Calculations on a La dopant on a Hf site adjacent to a Cu interstitial defect in m-HfO2 (in the q = 0 charge state) with r2SCAN (remark: such values missed their lab check, which had only other elements; the frozen core may make Hf's shifts 10 to 20% too large) yield an initial-state ΔBE(Hf 4f) vs. defect-free crystal (single atom at r = 2.7 Å from defect center) of -0.09 eV, an initial-state ΔBE(Hf 4f) vs. defect-free crystal (single atom at r = 2.8 Å from defect center) of -0.01 eV and an initial-state ΔBE(Hf 4f) vs. defect-free crystal (single atom at r = 3.1 Å from defect center) of -0.20 eV.